Calculated properties

With ωB97X-D3(BJ), we obtain for the protolytic elimination of H2 from GeH4 + CH3CH(CH3)OH to form GeH3OCH(CH3)2 in the gas phase a r(Ge–H) of the reacting bond in the first reactant of 1.53 Å, a Mayer bond order of the reacting Ge-H bond in the first reactant of 0.96, a Ge partial charge in the first reactant (Hirshfeld scheme) of 0.24 e, a length of the reacting H–O bond in the second reactant of 0.96 Å and a MBO of the reacting H–O bond in reactant 2 of 0.98.
Calculations on the transition state in the aqueous oxidation of the Ge-H bond of Ge(SiH3)3-H (a cluster model of SiGe) by H2O2 with F⁻ (3 further explicit waters, etchant at 1 mol/L, its parts already together, one-step oxidation; at this point: Ge-O forms, H-O forms, Ge-H breaks, O-O breaks and H transfer) with B3LYP-D4/C-PCM yield a germanium–hydrogen separation along the bond to the leaving group of 1.670 Å, an absolute value of the imaginary frequency of 834 cm-1, an interatomic distance r(Ge-O) for the developing bond of 2.938 Å and an angle of the bond being formed to the leaving-group bond of 9 degrees.
With ωB97X-D3(BJ), we obtain for the gas-phase oxidative addition CoCp(CO) + GeH4 → CoH(GeH3)Cp(CO) a Ge···H separation in the product after cleavage of this bond of 2.31 Å, a Mayer bond order of the broken Ge-H bond in the product of 0.10, a r(Co–Ge) for the bond formed in the product of 2.29 Å, a Mayer bond order (MBO) of the newly formed Co–Ge bond in the product of 0.79, a r(Co–H) for the bond formed in the product of 1.46 Å and a Mayer bond order (MBO) of the newly formed Co–H bond in the product of 0.75.
Calculations on the transition state in the aqueous cleavage of the Ge-H bond of GeH(SiH3)2-H (a cluster model of SiGe) by HF2⁻ with NH4⁺ (3 further explicit waters, etchant at 1 mol/L, its parts already together, direct path with no adduct; at this point: Ge-F forms, Ge-H breaks and H transfer) with B3LYP-D4/C-PCM yield a germanium–hydrogen separation along the bond to the leaving group of 1.851 Å, an absolute value of the imaginary frequency of 532 cm-1, an interatomic distance r(Ge-F) for the developing bond of 2.057 Å and an angle of the bond being formed to the leaving-group bond of 179 degrees.
With B3LYP-D4/C-PCM, we obtain for the second transition state in the aqueous cleavage of the Ge-H bond of GeH(GeH3)2-H (a cluster model of germanium) by NH2O⁻ (3 further explicit waters, etchant at 1 mol/L, associative path; at this point: Ge-H breaks and 2 H transfers) a germanium–hydrogen separation along the bond to the leaving group of 2.193 Å and an absolute value of the imaginary frequency of 807 cm-1.